First-principles data

Calculations on LiCu4Ga15As10S10 (#81) with r²SCAN yield a total magnetic moment per atom of 0.00 μ_B/atom.

Calculations on Hf2ZrO6 (P21/c) with r²SCAN yield a total magnetic moment per atom of 0.00 μ_B/atom.

With r²SCAN, we obtain for Mg2HfIr2 (#139) a total magnetic moment per atom of 0.00 μ_B/atom.

Calculations on CuMg4V3O12 (#122) with r²SCAN yield a total magnetic moment per atom of 0.00 μ_B/atom.

With r2SCAN+rVV10, we obtain for BaSn3 (#194) a total magnetic moment per atom of 0.00 μ_B/atom.

Calculations on V6Cu7Al (#12) with r²SCAN yield a total magnetic moment per atom of 0.00 μ_B/atom.

Calculations on Ni17Ga6O26 (P1) with r2SCAN+U yield a total magnetic moment per atom of 0.12 μ_B/atom.

Calculations on Ba5Ge4S3 (P21/m) with r²SCAN yield a total magnetic moment per atom of 0.00 μ_B/atom.

Calculations on PbSi2O5 (#14) with HSE yield a total magnetic moment per atom of 0.00 μ_B/atom.

Calculations on MgO2 (Pa-3) with r²SCAN yield a total magnetic moment per atom of 0.00 μ_B/atom.

With r²SCAN, we obtain for Sr5Sn2P6 (#55) a total magnetic moment per atom of 0.00 μ_B/atom.

Calculations on Hg2Pd2O7 (#227) with r²SCAN yield a total magnetic moment per atom of 0.13 μ_B/atom.

Calculations on Fe5Co2Ga (#123) with r²SCAN (remark: the magnetic order is undecided) yield a total magnetic moment per atom of 2.11 μ_B/atom.

With GGA-PBEsol, we obtain for TiPt5Si (#123) a total magnetic moment per atom of 0.00 μ_B/atom.

Calculations on MgSc2ZrO6 (Ibca) with r²SCAN yield a total magnetic moment per atom of 0.00 μ_B/atom.

With r²SCAN, we obtain for La3Au3Sb4 (#220) a total magnetic moment per atom of 0.00 μ_B/atom.

With HSE, we obtain for BaSi4O9 (#40) a total magnetic moment per atom of 0.00 μ_B/atom.

Calculations on Ta4NiRuC (#216) with r²SCAN yield a total magnetic moment per atom of 0.00 μ_B/atom.

Calculations on Fe9GaGe2 (#139) with r²SCAN yield a total magnetic moment per atom of 1.90 μ_B/atom.

With r2SCAN+rVV10, we obtain for orthorhombic PbO a total magnetic moment per atom of 0.00 μ_B/atom.

With LDA, we obtain for BaLuYSn2Se (#59) a total magnetic moment per atom of 0.00 μ_B/atom.

Calculations on CaNi12Ge3As4 (#174) with GGA-PBEsol yield a total magnetic moment per atom of 0.00 μ_B/atom.

Calculations on V3W11Mo2SnAs (#107) with r²SCAN yield a total magnetic moment per atom of 0.00 μ_B/atom.

With r2SCAN+U, we obtain for Ti11IrO24 (#47) a total magnetic moment per atom of 0.00 μ_B/atom.